formula & case & functional & remark & result \\
\hline
N diffusion along the coincidence interface of Rh(111) with O-terminated α-quartz SiO2(0001) & matched at 13:4 surface cells, rotated by 13.9°, SiO2 strained by -1.5% and -1.5% & r2SCAN & this method missed its lab check; an idealized interface & excess energy of N on a substitutional site over the most favorable N configuration there 0.53 eV \\
N diffusion along the coincidence interface of Ir(111) with N-terminated wurtzite AlN(000-1) & matched at 4:3 surface cells, rotated by 30°, AlN strained by 1% and 1% & RPBE & the same calculation in r2SCAN missed its lab check; an idealized interface & excess energy of N on a substitutional site over the most favorable N configuration there 1.27 eV; energy of the N interstitial relative to the lowest-energy N configuration there 0.00 eV \\
grain-boundary diffusion of N along the Σ11 (113)[1-10] symmetric tilt boundary of fcc Ir & - & RPBE & the same calculation in r2SCAN missed its lab check & excess energy of N on a substitutional site over the most favorable N configuration there 0.69 eV; energy of the N interstitial relative to the lowest-energy N configuration there 0.00 eV \\
N diffusion along the Σ9 (114)[1-10] symmetric tilt grain boundary in bcc Ta & - & r2SCAN & this method missed its lab check & excess energy of N on a substitutional site over the most favorable N configuration there 1.51 eV; energy of the N interstitial relative to the lowest-energy N configuration there 0.00 eV \\